DFT results

Crystal & Space group & Method & Result \\
\hline
Nb₅Hf & C2/m, no. 12 & DFT (r2SCAN) & volume per atom 18.7 Å3/atom \\
LiAuS & Cmme, no. 67 & AFQMC & E_coh per atom 3.524 eV per atom \\